## C16H18BrNO2 (P21)
r2SCAN+rVV10 results
H–N nearest-neighbor distance: 1.04 Å
C–H nearest-neighbor distance: 1.08 Å
C–O nearest-neighbor distance: 1.25 Å
C–C nearest-neighbor distance: 1.39 Å
C–Br nearest-neighbor distance: 1.91 Å